DFT results

[r2SCAN meta-GGA] monoclinic AlMo (C2/m): formation energy per atom = -0.2 eV atom⁻¹
[HSE06+D3(BJ)] rhombohedral ZrTi3S8 (R-3m): elastic stiffness c13 = 13.87 GPa, elastic stiffness c33 = 57.34 GPa, elastic stiffness c44 = 6.27 GPa, ν (Hill average) = 0.282
[HSE06+D3(BJ)] orthorhombic TaW3S4Se4 (Imm2), under biaxial strain of -1.6% in the (010) plane: theoretical band gap = 0.0 eV
[r²SCAN-L] BaSrCu3O5 (C2/m), C2/m order with 100% unlike pairs: near-Fermi-level density of states (DOS, window half-width ≈ 0.4 eV) = 0.271 states/eV per atom
[r2SCAN meta-GGA] trigonal HfPbSi2O8 (P3): CBM effective mass = 1.29 m_e
[r2SCAN meta-GGA] PbI2, two-dimensional structure: CBM effective mass = 0.29 m_e
[EAM (force field)] tetragonal Cu2Al5 (I4/mmm), (100) plane strained biaxially by -2.25%, remaining dimensions unchanged: E(ε) − E(0) = 13.72 meV per atom, average in-plane normal stress (+ tensile, − compressive) = -7.062 GPa
[mBEEF] orthorhombic GaNbO4 (Pnc2) (remark: doubtful): CBM effective mass = 2.75 m_e
[r2SCAN meta-GGA] MgNbFeAl (F-43m): average volume per atom = 14 Å³ per atom
[PBE0] monoclinic C7H13ClN2O5 (P21/c), [001]–[010] shear strain: +3.6% (remark: doubtful: the cell may not be fully relaxed): theoretical band gap = 6.9 eV
[GW (G0W0 from r²SCAN)] In7GaSe4S4 (P3m1), +1.5% biaxial strain in the (0001) plane: theoretical band gap = 1.3 eV
[MACE-MPA-0 (machine-learned potential)] hexagonal Zn3S2Se (P63mc), at a pressure of 2 GPa: average volume per atom = 21 Å³ per atom